First-principles data

Formula & Symmetry & System & Functional & Mean distance from O to 3 Al neighbours (for the defect's O, 64-site cell, one k-point) [Å] & Mean distance from Be to 3 As neighbours (for the defect's Be, 64-site cell, one k-point) [Å] \\
\hline
zinc-blende AlAs & F-43m & Be on Al's site next to O on As's site, charge 0, C3v symmetry & RPBE at r²SCAN's lattice & 1.937 & 2.206 \\